r2SCAN+rVV10 predicts that C1 Si1 (Pm-3n, No. 223) has a density of 2.66 g/cm³, an energy above competing phases of 280 meV/atom and a cohesive energy of 6.31 eV/atom. Experimentally, C1 Si1 (4-layer polytype, P63mc) has a density of 3.19 g/cm³ (ceramic, sintered, mixed 4H/6H, powder with 0.22 wt% O). Experimentally, C1 Si1 (phase not stated) has a cohesive energy of 6.15 eV per atom.
r2SCAN+rVV10 predicts that a (2 2 1)-oriented Al1 Ni1 Pt2 surface (P4/mmm, No. 123) has a surface energy of 2.42 J/m².
r²SCAN predicts that Ga1 P1 Si6 (R3m, No. 160) has a bulk modulus of 91 GPa.
r²SCAN gives a (1 1 1)-oriented Ga2 Pt3 Si4 surface (P4/mbm, No. 127) a work function of 4.70 eV.
r²SCAN predicts that a (1 1 3)-oriented Au3 Cu1 Ta8 surface (Pmmm, No. 47) has a work function of 4.63 eV.
r2SCAN+DMFT at 600 K with a fixed double counting, paramagnetic gives Co2 Si1 Ti1 (Fm-3m, No. 225) (double counting: fixed, kelvin: 600) a paramagnet's gap by DMFT of 0.0 eV.
r²SCAN gives Ti5PtZn2 (P-4m2) (remark: the magnetic order is undecided) a largest atomic moment of 0.79 μB, a magnetisation of 0.00 T, a size of the spin polarisation at Fermi level of 0.00 % and a lead of parallel spins over the best other order of -2 meV per magnetic atom.
r2SCAN+rVV10 predicts that Cu1 La1 Te2 (Pnma, No. 62) has an energy of formation of -1.19 eV per atom.
r²SCAN predicts that a (0 1 0)-oriented Al1 I1 Te1 surface (Pnma, No. 62) has a surface energy of 0.03 J/m².
r²SCAN gives Si7 V4 Zn1 (C2/c, No. 15) a bulk modulus of 178 GPa.
r²SCAN predicts that a (11-26)-oriented Be3 Cu1 surface (R3m, No. 160) has a surface energy of 2.34 J/m².
HSE06 gives La3Si6N11 (P4bm) a calculated least direct gap of 4.35 eV, a calculated band gap with spin-orbit coupling of 4.35 eV, a density of 4.89 g/cm³ and an energy above competing phases of -35 meV/atom.
r²SCAN predicts that Ni3 Sc5 (Pnma, No. 62) has a net moment of 0.00 μB per atom.
r2SCAN+rVV10 gives Ga1 Li1 Te2 (R32, No. 155) an energy of formation of -0.55 eV per atom.
r²SCAN predicts that Sc1 Sn1 (Cmcm, No. 63) has a shear modulus of 32 GPa and a Young's modulus of 85 GPa.
r²SCAN gives B2 C2 Mg1 (R-3c, No. 167) an energy of formation of -0.18 eV per atom.
r2SCAN+rVV10 predicts that the (10-1) surface of GeH2TeO6 (P1) has a surface energy of 0.69 J/m².
r²SCAN predicts that a (0 1 0)-oriented Bi4 Ca1 O9 surface (P2/c, No. 13) has a surface energy of 0.59 J/m².
DD-r2SCANH with spin-orbit coupling gives Cu5 Li1 P2 S8 (Pm, No. 6) an excess of the least direct gap over the band gap by DD-r2SCANH of 0.14 eV.
r²SCAN predicts that Sc10Zr5Ru10Ag9Si (I4) has a shear modulus of 56 GPa and a Young's modulus of 146 GPa.
rev-vdW-DF2 predicts that MoRe16OsAs42 (Cm) has a net moment of 0.00 μB per atom.
r²SCAN predicts that Fe1 Li1 Mo3 O8 Zn1 (R3m, No. 160) has an energy of formation of -1.95 eV per atom.
r²SCAN predicts that MnScN2 (C2/m) has a volume of 10.6 Å³ per atom.
r²SCAN predicts that B1 Cd3 N1 O3 (R3m, No. 160) has a net moment of 0.00 μB per atom.